First-principles data

Compound  Space group  System  Method  Remark  Result
scission of the boron–oxygen bond of BF$_2$-OSi(OH)$_3$, a cluster model of borosilicate glass, by HF plus H$_3$PO$_4$ in water  -  3 further explicit waters, etchant at 1 mol/L, its parts already together, associative path  ωB97M-V/C-PCM//B3LYP-D4  this method missed its lab check; in ωB97M-V/SMD it lies below a neighboring minimum, so is no barrier from that side  Gibbs activation energy ΔG‡ of TS1 measured from the separate reactants (2 H transfers with formation of the B-F bond, 25 °C) 15.1 kJ mol⁻¹; ΔG‡(TS2, H transfer) measured from the separated reactants at 25 °C -20.8 kJ mol⁻¹
adjacent Co-on-W and O-on-Se substitution pair in suspended monolayer 2H-WSe$_2$  -  -  r²SCAN+rVV10+SOC  such values missed their lab check  (-/2-) thermodynamic transition level above the valence band edge 1.78 eV; (-/2-) thermodynamic transition level below the conduction band edge -0.36 eV; ε(-1/-2) vs. vacuum -3.31 eV
bilayer of GaSe-type GaInS2 (S-In-Ga-S from the bottom) on ZrS2 in AbC BccB stacking  -  sites lettered from the bottom, anions in capitals, strained to a common lattice  rev-vdW-DF2  not checked against measurements  valence band edge referenced to the upper vacuum level -6.233 eV; conduction band edge with respect to the vacuum level above the slab -5.083 eV
Nb/Cu(100), single adatom at a close-packed step  -  -  r²SCAN+rVV10  this method missed its lab check on metal adatoms; functionals disagree on its spin; one such structure, met by chance  adsorption energy referenced to the free atom, for the incorporated or reconstructed state -4.741 eV
bare (111)-oriented platinum surface  -  ordered monolayer of the carboxylic acid C3H6O2 (R-COOH → RCOO* + ½ H2, R = ethyl)  r²SCAN+rVV10 on rev-vdW-DF2 geometries  not checked against measurements; a small difference, which magnifies errors  ΔE per added molecule (3.75 → 4.28 molecules/nm², ΔE < 0 favorable) -0.9 eV; ΔE per added molecule (4.28 → 5.00 molecules/nm², ΔE < 0 favorable) -0.8 eV
α-quartz GeO2  P3121  V migration by the interstitial mechanism, path: the lowest for long-range travel along one line, charge +2  r2SCAN  a rival form or path lies close; not checked against measurements  volume of migration, defined as +∂E$_m$/∂p -2.4 Å³
CH$_3$CH$_2$I* → C$_2$H$_5$* + I* on Ru(0001) already carrying 2.9 × 10¹⁴ CH$_2$CHCH$_2$/cm²  -  1.02 nm² cell  RPBE//rev-vdW-DF2  the program warned about an electronic state  reverse E$_a$ relative to isolated adsorbed products 1.43 eV; transition-state energy relative to that on the clean surface, both referenced to the gas phase 0.72 eV
the second transition state in the aqueous cleavage of the Si-Si bond of SiF3-SiH(SiH3)2 (a cluster model of silicon) by OH⁻  -  3 further explicit waters, etchant at 1 mol/L, associative path; at this point: Si-Si breaks  B3LYP-D4/C-PCM  -  silicon–silicon separation along the bond to the leaving group 3.212 Å; imaginary frequency (absolute value) 79 cm^-1
amorphous oxide with a metal composition of In:Ga:Zn = 1:1:2  -  Zn atom (bonded to 4 O; to 5 O without the defect; 3.64 Å from the defect) at an O vacancy with one H 3.7 Å away (charge -1; as H on metal; the missing O was bonded to 2 Ga and 1 Zn; the metals nearest to the vacant site are Zn at 1.4 Å, In at 1.9 Å, Zn at 2.3 Å, Ga at 3.0 Å and Zn at 3.3 Å)  r2SCAN  not checked against measurements; a learned potential made the glass; metals trap two of the electrons, and in HSE06 such forms are almost never as stable as charge +1; without the cell's charged background, about 0.2 eV higher per unit of positive charge; with the core hole its sign may differ  Zn 1s XPS binding energy shift (initial-state approximation) referenced to the mean of all Zn sites in the defect-free film 0.05 eV; ΔE$_B$(Zn 1s, initial state) with respect to the same site in the defect-free cell 0.17 eV
hydrogenated amorphous silicon carbonitride (SiCN:H) with 21% H (modelled as Si46N32C26H28)  -  reaction Si-H + HBr → Si-Br + H2 of one molecule with one Si-H bond, at one 1.49 Å bond picked for a low transition state, with the attacked Si bonded to H at 1.49, N at 1.81, C at 1.94 and C at 2.13 Å, and the leaving H to 1 Si, in the product  r²SCAN+rVV10  the glass is a bond-switching model  distance from the molecule-derived Br to the attacked Si site 2.35 Å
(0001) face of 4H-SiC with each surface silicon capped by a single OH group  -  band of the O-H stretch of hydrogen-bonded OH bonded to Hf and Si (one mode per cell) at the reacting site after the step O-H* + HfCl4 → O-HfCl3* + HCl, 1.0 nm² cell  r²SCAN+rVV10  an idealized termination; the product may have lower forms  harmonic frequency 3510 cm^-1; harmonic wavenumber after deuteration (H → D) 2555 cm^-1
clean GaAs(111)B-2×2  -  reaction AsH2C(CH3)3(g) → AsHC(CH3)3* + H* (dissociative adsorption) at two atoms of one trimer (bare As and bare As), 1.66 nm² cell  HSE06-D3(BJ)//r²SCAN+rVV10  r2SCAN+rVV10 missed its lab check on barriers  forward reaction barrier from the adsorbed state 1.96 eV; relative energy of the transition state (zero = separated reactants) 1.33 eV; reverse barrier 2.06 eV; overall kinetic barrier (largest cumulative energy climb between any state and a later one) 1.96 eV
CoCl–Cl bond-breaking step CoCl$_2$* → CoCl* + Cl* on Si-terminated CoSi$_2$(111) with 3.6 N(CH$_3$)$_2$ nm⁻² preadsorbed  -  1.12 nm² cell  harmonic transition-state theory on RPBE//rev-vdW-DF2  the layer rearranges into a higher form than its reference, and a lower one may exist  log10 of the rate constant of the forward reaction in s⁻¹ at 200 °C 9.8; log10 of the rate constant of the forward reaction in s⁻¹ at 300 °C 10.4; log10 of the rate constant of the forward reaction in s⁻¹ at 400 °C 10.8; log10 of the reverse reaction rate per site in s⁻¹ at unit coverages and 300 °C 3.1; base-10 logarithm of the reaction probability per incident gas molecule at 300 °C, if not blocked by the layer 0.0
zinc-blende InP  -  Ga incorporated on the P sublattice (Ga$_\text{P}$), charge +3, spin 1/2, about Cs symmetry, nucleus: P with 4 In at 2.51 to 2.58 Å, 4.52 Å from the atom with the most spin, mean of 2 alike  DD-PBE0 on HSE06 geometries  this charge is never the stable one; the isotropic part lacks core polarization  ³¹P Fermi contact hyperfine constant 32.2 MHz; ³¹P dipolar HFC A$_{dip}$ (A∥ = A$_{iso}$ + 2A_dip) 16.3 MHz
monoclinic HfO$_2$  P2$_1$/c  Co in an interstitial position (Co$_\text{i}$), charge -1, atom: Hf with 7 O at 2.04 to 2.35 Å and 1 Co at 2.57 Å, 2.6 Å from the defect  r2SCAN  -  ground-state Bader charge of Hf 2.49 e; Δq$_{Bader}$(Hf) relative to the pristine bulk -0.16 e
MoC  P$\bar{6}$m2  Ti diffusion via vacancies, on Mo's site, paired with a vacancy of Mo  RPBE on r²SCAN geometries  the same calculation in r2SCAN missed its lab check  E$_a$ for diffusion at constant c$_v$ 2.65 eV